Crystal & Theory & Energy difference ΔE with respect to the starting configuration [eV] \\
\hline
MoS2: monolayer MoS2 with 2 C and 2 H added, and 2 S removed, structure d334e3 & PBEsol & 1.49 \\
Si: silicon with 2 Al and 1 As added, and 1 Si removed, in charge state +2, structure 398307 & PBEsol & -0.21 \\
GaAs: GaAs with 1 As, 1 Zn and 1 H added, and 2 Ga removed, in charge state −2, structure 18fff3 & PBEsol & 0.02 \\
TiN: the TiN(001) surface with 2 O and 1 H added, and 1 N removed, structure 3f8654 & r2SCAN & -0.30 \\
ZrO2: monoclinic ZrO2 with 2 O, 1 Si and 1 H added, and 1 Zr removed, in charge state −1, structure 38af7c & r2SCAN & -0.08 \\
Al2O3: α-Al2O3 with 1 O and 1 H added, in charge state −1, structure 2407b0 & PBEsol & -1.19 \\
GaN: the GaN(10−10) surface with 2 O and 1 H added, and 1 N removed, structure b116f8 & PBEsol & -0.56 \\
InP: the InP(110) surface with 1 Cl, 1 S and 2 H added, structure d870d7 & PBEsol & -0.95 \\
single-layer MoTe$_2$ after addition of 1 N, 1 O and 1 H and removal of 1 Mo (structure 897146) & r2SCAN & 0.79 \\
InAs: InAs with 4 As added, in charge state +1, structure 9d4eb1 & PBEsol & -1.01 \\
MgO: MgO with 2 B, 1 C and 1 O added, and 2 Mg removed, in charge state +1, structure 2100f3 & r2SCAN & -3.63 \\
BN: monolayer hexagonal BN with 1 C, 1 N and 1 H added, structure d0d9b8 & PBEsol & 0.25 \\
Ru: the Ru(0001) surface with 3 N and 3 H added, and 1 Ru removed, structure 624d21 & PBEsol & -0.49 \\
InSe: monolayer InSe with 2 O added and 1 Se removed, structure 8eee46 & PBEsol & -0.75 \\
Ge: the Ge(001) surface with 3 O and 2 H added, structure cc2a71 & PBEsol & -3.16 \\
Cu: the Cu(111) surface with 1 O and 1 Si added, structure f64cc2 & r2SCAN & -0.14 \\
HfO2: polar orthorhombic HfO2 with 1 N, 1 Ti and 1 H added, and 1 Hf and 2 O removed, in charge state +2, structure c68c54 & PBEsol & -0.69 \\
In2O3: In2O3 with 3 O removed, in charge state +2, structure a92bfe & PBEsol & 0.01 \\
SiO2: α-quartz with 1 C, 1 Na and 1 O added, in charge state +1, structure f69871 & PBEsol & -0.25 \\
SiC: 4H-SiC with 3 C removed, structure a740ee & r2SCAN & -0.70 \\
AlN: AlN with 2 C and 1 H added, structure 24d66e & PBEsol & -4.73 \\
CdTe: CdTe with 1 In and 1 P added, and 1 Cd and 2 Te removed, in charge state −2, structure f7cbbd & PBEsol & 0.12 \\
WS2: monolayer WS2 with 3 W removed, structure 896df9 & PBEsol & -0.13 \\